Calculated properties

Calculations on ZrAu2In in Pmmm, orthorhombic with HSE06 (remark: doubtful) yield a mean Fermi velocity of 7.540 10⁵ m/s. Calculations on MgLu3O in Pm-3m, cubic with PBEsol yield a shear modulus (Hill average) of 56.55 GPa, a Young's modulus (Hill average) of 137.9 GPa, an elastic constant C11 of 149.9 GPa, an elastic constant C12 of 48.06 GPa, an elastic constant C44 of 60.67 GPa and a Poisson's ratio (Hill average) of 0.220. With r2SCAN+D3(BJ), we obtain for TiTe3 in P2_1/m, monoclinic (at 4 GPa) a volume of 25 Å³/atom. With MACE-MPA-0 (machine-learned potential), we obtain for NbCo3Si4 in R3, rhombohedral a volume of 12 Å³/atom. Calculations on In2GaP3 in R3 with SCAN yield a hole mass (harmonic mean over directions) of 0.214 m_e. With PBEsol, we obtain for LaScGa2 in P4/mmm, tetragonal (-0.5% uniaxial strain along [001]) a volume of 22 Å³/atom. Calculations on spinel MgIn2Se4 with MACE-MPA-0 (machine-learned potential) yield a lowest optical phonon at the zone centre (negative if imaginary) of 28.61 cm⁻¹. Calculations on Mg2ZnO3 in Immm, orthorhombic with r2SCAN+D3(BJ) yield a volume of 9 Å³/atom.